PBEsol on rescaled r2SCAN geometries gives C bound to the Si vacancy in TiSi2 (titanium disilicide) (Fddd, #70) (C next to 3 Si and 1 Ti) (remark: not checked against measurements) a vacancy trapping energy of interstitial carbon neglecting zero-point energy (positive when trapping is favorable) of 1.43 eV and a C–vacancy binding energy (relative to interstitial C, positive for attraction, with r2SCAN ZPE correction) of 1.43 eV.